Q: What does MS2 give for the (112̄0) face of alpha-GeTe in R3m (10.6 Å thick)?
A: The E_vac − E_CBM is 4.31 eV.
Experiment gives GeTe (R3m) an electron affinity of 4.2 eV (2e+20 carriers per cm³, from Al-Al2O3-GeTe junction, tunnelling).

Task: estimate the HSE06@PBE result for a two-dimensional structure of InTe in R3m (3L) (remark: doubtful).
Answer: E_vac − E_CBM 3.87 eV

Task: estimate the GGA-PBEsol result for the (11-20) surface of wurtzite CdTe in P63mc (11.5 Å film).
Answer: E_vac − E_CBM 3.86 eV
Experimentally, CdTe (zinc blende, F-43m) has an electron affinity of 4.28 eV (300 K).

Q: What does r²SCAN+D3(BJ) give for a two-dimensional structure of ordered W₀.₅Mo₀.₅SSe in Cm (5L)?
A: The E_vac − E_CBM is 4.17 eV.